* CoCO₃ [Pnma], absolute temperature 600 K: r²SCAN+U median phonon mean free path for heat conduction 8.2 nm, median group velocity of heat-carrying phonons 3.3 km s⁻¹, median phonon lifetime (heat-carrying modes) 2.0 ps